Simulation summary

[r2SCAN+rVV10] Cs3Ho2Br9 [R-3c]: mean phonon frequency ⟨ω⟩ for Cs atoms = 46 cm^-1, mean phonon frequency ⟨ω⟩ for Ho atoms = 110 cm^-1, mean phonon frequency ⟨ω⟩ for Br atoms = 96 cm^-1
[r2SCAN] Y5Al3C4 [P4/mbm, tetragonal]: mean phonon frequency ⟨ω⟩ for Y atoms = 165 cm^-1, mean phonon frequency ⟨ω⟩ for Al atoms = 275 cm^-1, mean phonon frequency ⟨ω⟩ for C atoms = 456 cm^-1
[r2SCAN] ZrW2O8 [Pmn21, orthorhombic]: mean phonon frequency ⟨ω⟩ for Zr atoms = 226 cm^-1, mean phonon frequency ⟨ω⟩ for W atoms = 202 cm^-1, mean phonon frequency ⟨ω⟩ for O atoms = 445 cm^-1
[r2SCAN] Ba2CuOsO6 [I4/mmm]: average phonon frequency ⟨ω⟩ = 268 cm^-1, Debye temperature from the mean lattice vibrational frequency = 514 K, largest gap in the phonon spectrum = 19 cm^-1, zero-point energy (ZPE) = 49.8 meV atom⁻¹, cV(298 K) = 0.338 kJ/(kg K)
[r2SCAN] HfZrO4 [I41/a, tetragonal]: mean phonon frequency ⟨ω⟩ for Hf atoms = 146 cm^-1, mean phonon frequency ⟨ω⟩ for Zr atoms = 217 cm^-1, mean phonon frequency ⟨ω⟩ for O atoms = 453 cm^-1
[r2SCAN] Mg2SbN [P63/mmc, hexagonal]: mean phonon frequency ⟨ω⟩ for Mg atoms = 292 cm^-1, mean phonon frequency ⟨ω⟩ for Sb atoms = 70 cm^-1, mean phonon frequency ⟨ω⟩ for N atoms = 482 cm^-1
[r2SCAN+U] Sr4CrMoO8 [C2/m, monoclinic]: mean phonon frequency ⟨ω⟩ for Sr atoms = 139 cm^-1, mean phonon frequency ⟨ω⟩ for Cr atoms = 325 cm^-1, mean phonon frequency ⟨ω⟩ for Mo atoms = 275 cm^-1, mean phonon frequency ⟨ω⟩ for O atoms = 391 cm^-1
[r2SCAN] BaY2Ge3O10 [P21/m]: mean phonon frequency ⟨ω⟩ for Ba atoms = 95 cm^-1, mean phonon frequency ⟨ω⟩ for Y atoms = 191 cm^-1, mean phonon frequency ⟨ω⟩ for Ge atoms = 300 cm^-1, mean phonon frequency ⟨ω⟩ for O atoms = 446 cm^-1
[r2SCAN] Sr3MnN3 [P63/m, hexagonal]: mean phonon frequency ⟨ω⟩ for Sr atoms = 123 cm^-1, mean phonon frequency ⟨ω⟩ for Mn atoms = 274 cm^-1, mean phonon frequency ⟨ω⟩ for N atoms = 373 cm^-1
[r2SCAN] InPO4 [I41/amd, tetragonal]: mean phonon frequency ⟨ω⟩ for In atoms = 166 cm^-1, mean phonon frequency ⟨ω⟩ for P atoms = 638 cm^-1, mean phonon frequency ⟨ω⟩ for O atoms = 510 cm^-1
[r2SCAN] Sm2US5 [Pnma]: average phonon frequency ⟨ω⟩ = 181 cm^-1, Debye temperature from the mean lattice vibrational frequency = 348 K, largest gap in the phonon spectrum = 0 cm^-1, zero-point energy (ZPE) = 33.7 meV atom⁻¹, cV(298 K) = 0.265 kJ/(kg K)
[r2SCAN] CaMg3O4 [Cmmm, orthorhombic]: mean phonon frequency ⟨ω⟩ for Ca atoms = 298 cm^-1, mean phonon frequency ⟨ω⟩ for Mg atoms = 310 cm^-1, mean phonon frequency ⟨ω⟩ for O atoms = 410 cm^-1